Computed values

r2SCAN+U shifted to the HSE06 gap gives ULiCsBr₆ in P3̄1c a refractive index extrapolated to infinite wavelength of 1.70, a high-frequency relative permittivity of 2.88, a refractive index n (λ = 589 nm) of 1.73, a zero-frequency electronic birefringence Δn(0) of 0.010, a refractive-index anisotropy at 589 nm of 0.014 and a Vd of 26.
r2SCAN+U shifted to the HSE06 gap gives V₄O₅F₇ in P1 a refractive index extrapolated to infinite wavelength of 2.00, a high-frequency relative permittivity of 3.98, a refractive index n (λ = 589 nm) of 2.11, a zero-frequency electronic birefringence Δn(0) of 0.252, a refractive-index anisotropy at 589 nm of 0.313 and an optical absorption edge at 1 μm⁻¹ (direct transitions only) of 2.83 eV.
r2SCAN shifted to the HSE06 gap gives CuYPbO₃ in Cmcm a refractive index extrapolated to infinite wavelength of 2.33, a high-frequency relative permittivity of 5.41, a refractive index n (λ = 589 nm) of 2.47, a zero-frequency electronic birefringence Δn(0) of 0.214, a refractive-index anisotropy at 589 nm of 0.294 and a Vd of 11.
r2SCAN+U shifted to the HSE06 gap predicts that V₄TiMnO₁₂ in C2 has a refractive index extrapolated to infinite wavelength of 2.16, a high-frequency relative permittivity of 4.68, a refractive index n (λ = 589 nm) of 2.31, a zero-frequency electronic birefringence Δn(0) of 0.089, a refractive-index anisotropy at 589 nm of 0.097 and an optical absorption edge at 1 μm⁻¹ (direct transitions only) of 2.48 eV.
r2SCAN shifted to the HSE06 gap gives RbScS₂O₈ in P3̄m1 a refractive index extrapolated to infinite wavelength of 1.57, a high-frequency relative permittivity of 2.45, a refractive index n (λ = 589 nm) of 1.58, a zero-frequency electronic birefringence Δn(0) of 0.007, a refractive-index anisotropy at 589 nm of 0.007 and a Vd of 57. In experiments on RbScS2O8 (phase not stated), the refractive index is 1.55 (single crystal, at 589 nm, greatest principal value).
r2SCAN+rVV10 shifted to the HSE06 gap gives C₈H₁₂Cl₃N₅Os in C2/c a refractive index extrapolated to infinite wavelength of 1.83, a high-frequency relative permittivity of 3.35, a refractive index n (λ = 589 nm) of 1.88, a zero-frequency electronic birefringence Δn(0) of 0.022, a refractive-index anisotropy at 589 nm of 0.037 and a Vd of 20.
r2SCAN+rVV10 shifted to the HSE06 gap gives YBaSe₂F in P4/mmm a refractive index extrapolated to infinite wavelength of 2.24, a high-frequency relative permittivity of 5.02, a refractive index n (λ = 589 nm) of 2.38, a zero-frequency electronic birefringence Δn(0) of 0.263, a refractive-index anisotropy at 589 nm of 0.351 and an optical absorption edge at 1 μm⁻¹ (direct transitions only) of 2.78 eV.
r2SCAN+rVV10 shifted to the HSE06 gap gives C₁₄H₂₂N₈O₁₂ in P1̄ a refractive index extrapolated to infinite wavelength of 1.67, a high-frequency relative permittivity of 2.79, a refractive index n (λ = 589 nm) of 1.70, a zero-frequency electronic birefringence Δn(0) of 0.258, a refractive-index anisotropy at 589 nm of 0.278 and a Vd of 35.
r2SCAN shifted to the HSE06 gap predicts that ZrGaLaO₅ in C2/c has a refractive index extrapolated to infinite wavelength of 1.94, a high-frequency relative permittivity of 3.77, a refractive index n (λ = 589 nm) of 1.97, a zero-frequency electronic birefringence Δn(0) of 0.061, a refractive-index anisotropy at 589 nm of 0.062 and a Vd of 41.
r2SCAN+rVV10 shifted to the HSE06 gap predicts that C₇H₁₁CuI₂N₂ in C2/m has a refractive index extrapolated to infinite wavelength of 1.88, a high-frequency relative permittivity of 3.54, a refractive index n (λ = 589 nm) of 1.94, a zero-frequency electronic birefringence Δn(0) of 0.195, a refractive-index anisotropy at 589 nm of 0.217 and an optical absorption edge at 1 μm⁻¹ (direct transitions only) of 3.26 eV.
r2SCAN+rVV10 shifted to the HSE06 gap gives SnCdPb₂Cl₈ in P2/m a refractive index extrapolated to infinite wavelength of 2.03, a high-frequency relative permittivity of 4.13, a refractive index n (λ = 589 nm) of 2.11, a zero-frequency electronic birefringence Δn(0) of 0.041, a refractive-index anisotropy at 589 nm of 0.037 and a Vd of 18.
r2SCAN shifted to the HSE06 gap+SOC predicts that BiInCl6 in C2 has a refractive index extrapolated to infinite wavelength of 1.98, a high-frequency relative permittivity of 3.93, a refractive index n (λ = 589 nm) of 2.06, a zero-frequency electronic birefringence Δn(0) of 0.065, a refractive-index anisotropy at 589 nm of 0.073 and a Vd of 16.